Computed values

Zr2MoC2 (#127) was studied in PET-OMAD-S (machine-learned potential), where its K0 equals 224 GPa. Within r²SCAN, SrCoCuZn (#160) (lattice fixed to that of SrPdCuZn) is found to have a K0 of 40 GPa.